Simulation summary

At the rev-vdW-DF2 level, O3 adsorbed on a Ru(0001) slab already carrying 3.1 Me-amd per nm² (1.59 nm² cell, Me-amd: N,N'-dimethylacetamidinate) (remark: includes a transfer of charge that depends on the cell, and is probably overstated; an adsorbed state may be short-lived; only a state on top of the layer, and a chemisorbed one may have been missed; it may split as it lands) shows a length of the longest O-O bond within the adsorbed species of 1.38 Å.
At the hybrid DFT (HSE06) level, a complex of a Zr substitutional on Ga and a Fe substitutional on Ga (Zr_Ga–Fe_Ga) in beta-gallia [C2/m] (charge +1, spin 5/2, on the Ga site with 6 O at a mean 2.00 Å and the Ga site with 6 O at a mean 2.00 Å, about C1 symmetry, nucleus: O with 2 Ga at 1.84 Å and 1 Fe at 1.96 Å, 1.96 Å from the atom with the most spin) shows an isotropic hyperfine interaction with the oxygen-17 nucleus of -15.6 MHz, a ¹⁷O dipolar hyperfine coupling T (A∥ = a_iso + 2T) of -1.83 MHz, an e²qQ/h for ¹⁷O of 6.00 MHz, a quadrupole asymmetry parameter of 0.15, a spin density integrated over the atom's Voronoi cell of 0.111 electrons and an integrated s spin density inside the atomic PAW sphere of 0.009 electrons.
According to HSE06 (relaxed in HSE06), interstitial hydrogen in low-density amorphous InGaZnO4 (4.75 g/cm³) (168-atom sample no. 7, Fermi level at the conduction band minimum, against ½H2) (remark: a learned potential made the glass; not checked against measurements; includes a lasting rearrangement of the glass) has a most-stable-site formation energy (charge -1, OH plus two adjacent trapped electrons) of -0.97 eV.
According to hybrid DFT (HSE06), a vanadium substitutional on Si in 3C-silicon carbide (3C polytype, charge 0, spin 1/2, about D2d symmetry, nucleus: C with 4 Si at 1.89 Å, 3.61 Å from the atom with the most spin, mean of 8 alike) has a ¹³C isotropic hyperfine parameter a_iso of 0.17 MHz, a b(¹³C) (where A∥ = a + 2b) of 0.47 MHz and a spin density integrated over the atom's Voronoi cell of 0.000 electrons.